Simulation summary

Calculations on Ca3AsBrCl2 (P4/mmm) with BEEF-vdW yield an effective mass of electrons of 0.46 m₀. With HISS, we obtain for gamma-WO3 an effective mass of electrons of 0.45 m₀. In the lab, it shows an electron mass of 0.9 m_e (298 K, approximate value). With revTPSS, we obtain for orthorhombic YAl2GaN4 (Cmmm) (using the ScAl2GaN4 cell parameters) an effective mass of electrons of 0.40 m₀. With HSE06, we obtain for tetragonal Cs2SH2Br4 (I4/mmm) an effective mass of electrons of 0.64 m₀. With optB86b-vdW, we obtain for monoclinic C2H3InClN (P21/m) (at 0.5 GPa) an effective mass of electrons of 0.08 m₀. Calculations on GaAl5P4Sb2 (Cm) with rSCAN yield an effective mass of electrons of 0.35 m₀. With TM, we obtain for monoclinic ordered Al0.5Ga0.5Te (Cm) (remark: doubtful) an effective mass of electrons of 0.28 m₀. With N12, we obtain for rhombohedral ordered In0.6Al0.4P0.6As0.4 (R3m) an effective mass of electrons of 0.08 m₀. Calculations on monoclinic CsScH2P2O8 (P21/c) (+4.5% strain along [100], no Poisson relaxation) with r2SCAN (remark: doubtful: two programs disagree under PBEsol) yield an effective mass of electrons of 4.64 m₀. Calculations on CdAl4Sb4Se (R3m) (+1.2% uniaxial strain along [11-20]) with PBEsol yield an effective mass of electrons of 0.10 m₀. Calculations on orthorhombic ordered Cd0.2Hg0.2Zn0.6Se (Imm2) ((001)-plane biaxial strain: +3%) with PBEsol yield an effective mass of electrons of 0.04 m₀. With GFN1-xTB (tight binding), we obtain for trigonal SiC (P3m1) (uniaxially strained by -2% along [1-100]) an effective mass of electrons of 0.62 m₀. In experiments on unstrained SiC (α, P63mc), the electron mass is 0.6 m_e (averaged effective mass). With LDA, we obtain for KCdCO3Cl (P-6m2) an effective mass of electrons of 0.33 m₀. Calculations on rhombohedral Bi2SbGaS6 (R3m) with rVV10 (remark: doubtful) yield an effective mass of electrons of 0.28 m₀. With PBEsol, we obtain for lapieite (CuNiSbS3) ((001)-plane biaxial strain: -1%) (remark: doubtful: the gap is so narrow that the bands may be inverted) an effective mass of electrons of 0.40 m₀. With HSE06, we obtain for triclinic MnTiF6 (P-1) ((010)-plane biaxial strain: -2%) (remark: doubtful) an effective mass of electrons of 5.22 m₀. With PBEsol, we obtain for monoclinic Lu2ZnPtO6 (C2/m) (using the La2ZnPtO6 cell parameters) an effective mass of electrons of 2.62 m₀. Calculations on hcp Ar (at 2 GPa) with HSE06+D3 yield an effective mass of electrons of 0.51 m₀. Measurements on Ar (solid, Fm-3m) at ambient pressure find an electron mass of 0.5 m_e (from Wannier series of Xe impurity, impurity exciton spectra). With mBJ, we obtain for tetragonal Ca4Hf3O10 (I4/mmm) an effective mass of electrons of 0.70 m₀. With PBEsol, we obtain for chalcopyrite MgSiP2 (I-42d) (+1% uniaxial strain along [100], other dimensions held) an effective mass of electrons of 0.35 m₀. With TM, we obtain for beta-O (R-3m) (-2% biaxial strain in the (0001) plane) an effective mass of electrons of 2.87 m₀. With HSE06+D3(BJ), we obtain for C3H3BrN2S3 (P21/m) an effective mass of electrons of 3.26 m₀. Calculations on rhombohedral InAlO3 (R3c) ((0001)-plane biaxial strain: -0.5%) with PBEsol yield an effective mass of electrons of 0.29 m₀. With PBEsol, we obtain for hexagonal SiP2O7 (P63/m) ((0001)-plane biaxial strain: -2%) an effective mass of electrons of 0.54 m₀. Calculations on trigonal CsPdO6Cl (P312) with PBEsol yield an effective mass of electrons of 1.84 m₀. With HSE06, we obtain for orthorhombic AgSbS2 (Pnma) ((010)-plane biaxial strain: +1%) an effective mass of electrons of 0.36 m₀. Calculations on tetragonal Sr2ZrO2S2 (I4/mmm) with mBJ yield an effective mass of electrons of 0.89 m₀. With rev-vdW-DF2, we obtain for α-WCl6 (at 1.5 GPa) (remark: doubtful) an effective mass of electrons of 0.87 m₀. With TASK, we obtain for Ba2TlNbO6 (R-3) an effective mass of electrons of 0.33 m₀. With PBEsol, we obtain for tetragonal ordered Mg0.25Cd0.5Zn0.25Se (P-42m) an effective mass of electrons of 0.10 m₀. With HSE06+D3, we obtain for rhombohedral CO2 (R-3c) (at 1 GPa) an effective mass of electrons of 0.70 m₀. Calculations on triclinic C18H10Cl2O2S2 (P-1) (at 2 GPa) with r2SCAN+D3(BJ) (remark: doubtful) yield an effective mass of electrons of 4.68 m₀.